Calculated properties

[r2SCAN] Y₃CuGeS₇ (space group P6₃): average on-site harmonic force constant for yttrium = 112 N/m, average on-site harmonic force constant for copper = 111 N/m, average on-site harmonic force constant for germanium = 273 N/m, average on-site harmonic force constant for sulfur = 134 N/m
[r²SCAN+rVV10] CuGa2AsTe2 (space group I-4m2): mean αL (100 K) = 4.5 10⁻⁶/K, mean αL (200 K) = 7.2 10⁻⁶/K, mean αL (300 K) = 8.0 10⁻⁶/K, mean αL (400 K) = 8.2 10⁻⁶/K, mean αL (500 K) = 8.4 10⁻⁶/K, mean αL (700 K) = 8.5 10⁻⁶/K